Simulation summary

According to Boltzmann equation in PET-MAD, on a structure that the potential relaxed and DFT didn't, MgIn2Te4 in P-42m (temperature: 300) has a fractional contribution of the wave-like channel to κ_ph at T = 300 K from the BTE using a machine-learning potential (MLP) of 0.86 %, a 4ph share of the total scattering rate of heat-carrying phonons at 300 K (phonon BTE with an ML potential) of 9.8 %, a mean free path above which phonons carry half of the heat at 300 K (Boltzmann transport, machine-learned potential) of 79.1 nm, a lattice thermal conductivity κ_a at 300 K (Boltzmann transport, ML potential) of 5.00 W/m-K, a bb component of the lattice thermal conductivity tensor at 300 K (BTE with MLIP force constants) of 5.00 W/m-K and a c-axis phonon thermal conductivity κ_ph at T = 300 K (Boltzmann transport equation, MLFF) of 3.36 W/m-K.
At the Boltzmann equation in PET-MAD, on a structure that the potential relaxed and DFT didn't level, YSi8O in P-3m1 (temperature: 300) shows a fractional contribution of the wave-like channel to κ_ph at T = 300 K from the BTE using a machine-learning potential (MLP) of 0.82 %, a 4ph share of the total scattering rate of heat-carrying phonons at 300 K (phonon BTE with an ML potential) of 6.1 %, a mean free path above which phonons carry half of the heat at 300 K (Boltzmann transport, machine-learned potential) of 63.5 nm, a lattice thermal conductivity κ_a at 300 K (Boltzmann transport, ML potential) of 36.78 W/m-K, a bb component of the lattice thermal conductivity tensor at 300 K (BTE with MLIP force constants) of 36.78 W/m-K and a c-axis phonon thermal conductivity κ_ph at T = 300 K (Boltzmann transport equation, MLFF) of 12.83 W/m-K.
At the Boltzmann equation in PET-MAD, on a structure that the potential relaxed and DFT didn't level, orthorhombic Ba2SiO4 in Pnma (temperature: 300) shows a fractional contribution of the wave-like channel to κ_ph at T = 300 K from the BTE using a machine-learning potential (MLP) of 38.62 %, a 4ph share of the total scattering rate of heat-carrying phonons at 300 K (phonon BTE with an ML potential) of 21.3 %, a mean free path above which phonons carry half of the heat at 300 K (Boltzmann transport, machine-learned potential) of 1.6 nm, a lattice thermal conductivity κ_a at 300 K (Boltzmann transport, ML potential) of 1.09 W/m-K, a bb component of the lattice thermal conductivity tensor at 300 K (BTE with MLIP force constants) of 0.98 W/m-K and a c-axis phonon thermal conductivity κ_ph at T = 300 K (Boltzmann transport equation, MLFF) of 0.63 W/m-K.
At the Boltzmann equation in PET-MAD, on a structure that the potential relaxed and DFT didn't level, TiGe2O6 in P4_2/mnm (temperature: 300) shows a fractional contribution of the wave-like channel to κ_ph at T = 300 K from the BTE using a machine-learning potential (MLP) of 3.76 %, a 4ph share of the total scattering rate of heat-carrying phonons at 300 K (phonon BTE with an ML potential) of 3.9 %, a mean free path above which phonons carry half of the heat at 300 K (Boltzmann transport, machine-learned potential) of 49.9 nm, a lattice thermal conductivity κ_a at 300 K (Boltzmann transport, ML potential) of 17.77 W/m-K, a bb component of the lattice thermal conductivity tensor at 300 K (BTE with MLIP force constants) of 17.77 W/m-K and a c-axis phonon thermal conductivity κ_ph at T = 300 K (Boltzmann transport equation, MLFF) of 23.92 W/m-K.